First-principles data

Crystal  Space group  Case  Functional  Remark  Result
elementary step CH2CH* + * → CH2* + CH* on Ru(10-11)  -  -  r2SCAN+rVV10//rev-vdW-DF2  not checked against measurements  energy change of the surface reaction, each species adsorbed on its own -1.08 eV
a-Al2O3 with a surface OH coverage of 7.2 per nm²  -  reaction [C5H9O2]* + Mo(CO)6 → [C5H9O2]Mo(CO)5* + CO at a full inhibitor layer of pivalic acid (bound by tBuCOOH + OH* → C5H9O2* + H2O; 3.6 per nm²), 1.11 nm² surface unit cell  HSE06-D3(BJ)//r2SCAN+rVV10  not checked against measurements; one patch of a glass that a learned potential made; the slab has a lower form  transition-state level, with the zero of energy at the separated reactants 1.41 eV; E_a from the adsorbed state 1.81 eV; reaction energy to the adsorbed products, relative to the separated reactants 1.05 eV; energy of the separated products relative to the separated reactants 1.21 eV
rutile TiO2  -  P atom occupying a Ti lattice site  r2SCAN with HSE06 band edges  a further charge may be stable; this method missed its lab check  highest stable defect charge state 1 e; q_min (lowest stable charge state) 0.00 e
a-Si3N4 slab terminated by NH2 (4.3 nm⁻²) and NH (4.3 nm⁻²)  -  tetrakis(dimethylamido)hafnium adsorbed on a full inhibitor layer of 2,2,6,6-tetramethyl-3,5-heptanedione (enol) (bound by Hthd + NH2* → C11H19O2* + NH3; 1.7 per nm²), in-plane cell area 1.16 nm², pressure of the gas 10 Pa  transition-state theory on r2SCAN+rVV10  not checked against measurements; one patch of a glass that a learned potential made; the slab has a lower form; with estimated vibrations  log10 of the equilibrium site occupancy (fraction of sites) by the intact molecule at 250 °C, neglecting reactions -9.5
diamond cubic Si  -  substitutional Rh, N↑ − N↓ equivalent to 0 μB at q = +1 and 1 μB at q = 0  HSE06  -  mass-weighted displacement ΔQ between charge states +1 and 0 2.41 amu^½ Å; maximum ionic displacement between the +1 and 0 charge states 0.15 angstrom
gas-phase reaction MnCp(C2Me2)(CO)2 → MnCp(C2Me2)(CO) + CO  -  C2Me2: 2-butyne  PBE0-D3(BJ)  this method missed its lab check; a ground state's spin is unsure  ΔH_diss(298 K) of the bond 117.1 kJ/mol; reaction entropy ΔS_r (298 K, 1 bar) 184 J/(mol K)
monoclinic HfO2  P21/c  Pd on Hf's site, net spin 0 μB at charge 0 and 1 μB at charge -1  DD-r2SCAN  such values missed their lab check  Franck–Condon energy E_FC in final charge state 0, from the ground-state geometry of initial charge state -1 1.22 eV; Huang–Rhys factor S for relaxation in charge state 0 from the geometry of charge state -1 25; effective phonon frequency ħΩ for charge state 0 in the 0/-1 configuration coordinate diagram 43 meV; Franck–Condon energy E_FC in final charge state -1, from the ground-state geometry of initial charge state 0 1.30 eV; Huang–Rhys factor S for relaxation in charge state -1 from the geometry of charge state 0 29; effective phonon frequency ħΩ for charge state -1 in the 0/-1 configuration coordinate diagram 40 meV
isolated neutral Cl–Pb atom pair  -  lowest state found, a positive value means Pb is the positive end of the dipole  scalar-relativistic r2SCAN  -  dipole moment at R = 2.2 Å 1.69 D
N on O's site in amorphous In-Ga oxide (In:Ga = 1:1)  -  at an O site originally bonded to Ga at 1.90 Å, Ga at 1.92 Å, In at 2.24 Å, Fermi level at the conduction band minimum, against ½N2 and ½O2  HSE06 (relaxed in HSE06)  a learned potential made the glass; not checked against measurements, and a related check on crystals missed; one site in one model; may include the glass's own relaxation; includes a lasting rearrangement of the glass  E_f (q = +1) 4.88 eV
gaseous AsHPh⁺  -  singlet, cation of: hydrido(phenyl)arsenic  ωB97X-D3(BJ)  -  Hirshfeld atomic charge of As 0.54 e; charge from Hirshfeld population analysis on the lone H bound to the central As 0.03 e; Hirshfeld charge on the phenyl ligand 0.43 e
ZrHfO4  Pc, no. 7  La atom occupying a Zr lattice site, polar o-phase, (001) planes stacked Hf/Zr/Hf/Zr, q = +2, spin state S = 3/2, local symmetry ~C1  r2SCAN on HSE06 geometries  a lower, rearranged state exists; the ground state is unsure; the defect's images may have set the spin's place  combined contribution of all hafnium atoms to the net spin magnetisation -0.04 electrons; combined contribution of all lanthanum atoms to the net spin magnetisation 0.04 electrons; combined contribution of all oxygen atoms to the net spin magnetisation 3.06 electrons; combined contribution of all zirconium atoms to the net spin magnetisation -0.06 electrons
a-In–Ga–Zn–O with cation ratio In:Ga:Zn = 1:4:1  -  Ga atom (neighbours O at 1.82, 1.82 and 1.91 Å; nearest metal Ga at 3.13 Å; 1.73 Å from the defect) with the most spin in its sphere at an O vacancy (charge +1; the missing O was bonded to 3 Ga; nearest metals Ga at 1.7 Å, Ga at 2.0 Å, Ga at 2.1 Å, Ga at 2.8 Å and Ga at 3.4 Å)  LAK on r2SCAN geometries  not checked against measurements; a learned potential made the glass; the isotropic part lacks core polarization; this form is never the stable one in HSE06  a_iso for ⁶⁹Ga 2042 MHz; smallest-magnitude principal component of the ⁶⁹Ga HFC tensor 1964 MHz; ⁶⁹Ga HFC tensor principal value of intermediate magnitude 1966 MHz; largest-magnitude principal value of the ⁶⁹Ga hyperfine tensor 2197 MHz
aqueous Hf–N bond cleavage by H2O in Hf(OH)3-NHHf(OH)3 (oxidized Hf nitride surface cluster)  -  pure-water hydrolysis, 3 explicit water molecules added  ωB97M-V/SMD//B3LYP-D4  this method missed its lab check; includes the metal's uptake of water; the metal may hold too few waters; forms with a further bridge, which can be much lower, were left out  ΔG of the reactant complex vs. separated reactants (25 °C) -149.4 kJ/mol; free energy change from the separate reactants to the Hf-N bond-breaking transition state at 25 °C -99.4 kJ/mol; free energy of the product complex with respect to the isolated reactants at 25 °C -199.0 kJ/mol
In2O3 with an amorphous structure  -  O atom (bonded to 4 In; 3.94 Å from the defect) at an O vacancy (charge +2; the missing O was bonded to 4 In; nearest metals In at 2.1 Å, In at 2.2 Å, In at 2.9 Å, In at 3.0 Å and In at 3.9 Å)  LAK on r2SCAN geometries  such values missed their lab check; a learned potential made the glass  ¹⁷O quadrupole coupling C_Q (eQV_zz/h) -1.85 MHz
unfunctionalized TiN(100)  -  ordered monolayer of the phosphonic acid C18H39O3P (R-PO(OH)2 → RPO3* + H2, R = octadecyl), 2-molecule cell, 3.2 molecules/nm²  rev-vdW-DF2  -  gauche defect count of the molecular tails 0 per cell; number of adsorbate–surface bonds averaged over the molecules 3 per molecule; mean bonding distance between oxygen in the molecule and titanium in the surface 2.01 angstrom
hexagonal wurtzite ZnO(0001) surface hydroxylated with 5.6 bridge-bonded OH per nm²  -  reaction O-ZnEt* + O3 → O-Zn(CH2CH2-OOOH)* (oxidant's insertion; following O-H* + ZnEt2 → O-ZnEt* + C2H6; the grafted Zn is bonded to one O and one OH of the surface), surface cell area 1.08 nm²  transition-state theory on rev-vdW-DF2//r2SCAN+rVV10  not checked against measurements; a higher saddle may lie on the way; a spin crossing wasn't calculated; an electron probably moves on adsorption; its electronic state is in doubt; one determinant describes ozone poorly; the polar slab has an unscreened field; the surface has already gained unpaired spins  common logarithm of the rate constant in s⁻¹ for the adsorbed reactant to cross the barrier at 100 °C 3.5; common logarithm of the rate constant in s⁻¹ for the adsorbed reactant to cross the barrier at 200 °C 5.6; common logarithm of the rate constant in s⁻¹ for the adsorbed reactant to cross the barrier at 300 °C 6.9; common logarithm of the rate constant in s⁻¹ for the adsorbed reactant to cross the barrier at 400 °C 7.8